Calculated properties

Task: estimate the r2SCAN+D3(BJ) result for ZrSn$_{2}$S$_{3}$Se$_{3}$ in P3m1, trigonal (-0.75% strain applied along the [11$\bar{2}$0] axis).
Answer: cell volume per atom 24 Å3/atom

Task: estimate the HISS result for rhombohedral barium titanate.
Answer: calculated min. direct gap 5.049 eV
In the lab, BaTiO3 (P4mm) shows a smallest direct gap of 3.05 eV (298 K, optical absorption).

Task: estimate the TM result for ordered Cd$_{0.25}$Zn$_{0.75}$Te in R3m, rhombohedral (+4.5% strain applied along the [11$\bar{2}$0] axis).
Answer: calculated energy gap 1.1 eV

Task: estimate the DFT-HSE06 result for γ-CuBr in F-43m (at 2 GPa).
Answer: calculated min. direct gap 2.174 eV
Measurements on CuBr (F-43m) at ambient pressure find a band gap of 3.08 eV (direct).

Task: estimate the HSE06+D3(BJ) result for Al$_{2}$Te$_{2}$ClI in P1, triclinic.
Answer: calculated energy gap 2.6 eV

Task: estimate the optPBE-vdW result for CaAuAs in P$\bar{6}$m2, hexagonal (+4.5% strain applied along the [1$\bar{1}$00] axis) (remark: without LO-TO splitting).
Answer: highest phonon wavenumber at q = 0 (without LO–TO splitting) 173 cm⁻¹

Task: estimate the DFT (LDA) result for TaWNbRu in F-43m.
Answer: formation energy per atom -0.1 eV atom⁻¹

Q: What does DFT-PBEsol give for Ta3Pt4 in I4/mmm?
A: The incompressibility is 264 GPa.